Computed values

amorphous HfO2 with 6.7 OH per nm², reaction O-H* + HfCl4 → O-HfCl3* + HCl at a full inhibitor layer of trimethoxy(phenyl)silane (bound by SiPh(OMe)3 + H* → SiC8H11O2* + CH4O; 2.5 per nm²), 1.19 nm² cell; r²SCAN+rVV10 (remark: an unconfirmed saddle; one patch of a glass that a learned potential made; other bonds change too); atoms-in-molecules (AIM) charge of the reacting Hf atom at the transition state: 2.57 e; atoms-in-molecules (AIM) charge of the reacting Cl atom at the transition state: -0.49 e
a-SiO2 slab with 4.1 surface OH per nm², reaction O-H* + HfCl4 → O-HfCl3* + HCl at a full inhibitor layer of trimethoxy(phenyl)silane (bound by SiPh(OMe)3 + H* → SiC8H11O2* + CH4O; 2.1 per nm²), 1.45 nm² cell; r²SCAN+rVV10 (remark: one patch of a glass that a learned potential made; the slab has a lower form); atoms-in-molecules (AIM) charge of the reacting Hf atom at the transition state: 2.56 e; atoms-in-molecules (AIM) charge of the reacting Cl atom at the transition state: -0.51 e
clean W(110) surface, reaction HfI4 → HfI3* + I* at a full inhibitor layer of trimethoxy(propyl)silane (bound by Si(nPr)(OMe)3 → SiC5H13O2* + CH2O* + ½ H2; 2.0 per nm²), less one molecule per cell,, 1.48 nm² cell; r²SCAN+rVV10 (remark: the reference layer relaxed to a lower form); atoms-in-molecules (AIM) charge of the reacting Hf atom at the transition state: 1.71 e; atoms-in-molecules (AIM) charge of the reacting I atom at the transition state: -0.47 e
bare Cu(111), reaction HfCp2Me2 → Hf(C5H5)2Me* + Me* (HfCp2Me2 = bis(cyclopentadienyl)dimethylhafnium), 0.88 nm² cell; r²SCAN+rVV10; atoms-in-molecules (AIM) charge of the reacting Hf atom at the transition state: 2.10 e; atoms-in-molecules (AIM) charge of the reacting C atom at the transition state: -0.42 e
H-terminated Ru(0001) with one H atom in every fcc hollow, reaction HfCp(NMe2)3 → Hf(C5H5)(NMe2)2* + NMe2* (HfCp(NMe2)3 = (cyclopentadienyl)tris(dimethylamido)hafnium), 1.01 nm² cell; r²SCAN+rVV10 (remark: crowded by its periodic images); atoms-in-molecules (AIM) charge of the reacting Hf atom at the transition state: 2.28 e; atoms-in-molecules (AIM) charge of the reacting N atom at the transition state: -1.01 e
HfF4(100) with one added HfF4 unit, ligand transfer F* + HCl → Cl* + HF, which hands Cl to the added Hf atom (originally bonded to 6 F), 1.52 nm² cell; r²SCAN+rVV10; atomic charge of the reacting Hf atom at the transition state from Bader analysis: 2.87 e; atomic charge of the reacting F atom at the transition state from Bader analysis: -0.70 e; atomic charge of the reacting H atom at the transition state from Bader analysis: 0.54 e; atomic charge of the reacting Cl atom at the transition state from Bader analysis: -0.52 e